{"compound": "Ni₃Zn₃Sn₂", "space_group": "Pmm2, no. 25", "method": "MACE-MPA-0 (machine-learned potential)", "shear modulus (Hill average) [GPa]": 24.41, "Young's modulus (Hill average) [GPa]": 67.44}
{"compound": "La₂NiZnSe₆", "space_group": "R3̄, no. 148", "method": "PET-OMAD-S (machine-learned potential)", "shear modulus (Hill average) [GPa]": 18.11, "Young's modulus (Hill average) [GPa]": 49.84, "elastic constant C11 [GPa]": 108.6, "elastic constant C12 [GPa]": 64.48, "elastic constant C13 [GPa]": 52.02, "elastic constant C33 [GPa]": 72.46}
{"compound": "1T-tin diselenide", "space_group": "P3̄m1, no. 164", "method": "LDA", "shear modulus (Hill average) [GPa]": 20.86, "Young's modulus (Hill average) [GPa]": 54.52, "elastic constant C11 [GPa]": 108.8, "elastic constant C12 [GPa]": 36.49, "elastic constant C13 [GPa]": 35.25}
{"compound": "lanthanum gallate", "space_group": "C2/m, no. 12", "method": "PBEsol", "shear modulus (Hill average) [GPa]": 46.28, "Young's modulus (Hill average) [GPa]": 123.4}
{"compound": "Mg₇Se₂Te₅", "space_group": "R3m, no. 160", "method": "PET-OMat-S (machine-learned potential)", "shear modulus (Hill average) [GPa]": 12.27, "Young's modulus (Hill average) [GPa]": 33.08, "elastic constant C11 [GPa]": 55.68, "elastic constant C12 [GPa]": 28.41, "elastic constant C13 [GPa]": 23.46, "elastic constant C33 [GPa]": 64.27}
{"compound": "calcium titanate", "space_group": "Pm3̄m, no. 221", "system": "at the lattice parameters of SrTiO₃", "experiment": "unstrained CaTiO3 (perovskite, Pnma): shear modulus = 104 GPa", "method": "PBEsol", "shear modulus (Hill average) [GPa]": 99.77, "Young's modulus (Hill average) [GPa]": 247.5, "elastic constant C11 [GPa]": 306.1, "elastic constant C12 [GPa]": 85.33, "elastic constant C44 [GPa]": 93.25}
{"compound": "yttrium monotelluride", "space_group": "F4̄3m, no. 216", "method": "PET-OMAD-S (machine-learned potential)", "shear modulus (Hill average) [GPa]": 24.20, "Young's modulus (Hill average) [GPa]": 60.12, "energy relative to the P-6m2 structure [meV/atom]": 515.1}
{"compound": "chalcopyrite ZnGeAs2", "space_group": "I-42d", "method": "LDA", "shear modulus (Hill average) [GPa]": 43.32, "Young's modulus (Hill average) [GPa]": 108.4, "elastic constant C11 [GPa]": 112.7, "elastic constant C12 [GPa]": 52.94, "elastic constant C13 [GPa]": 52.72}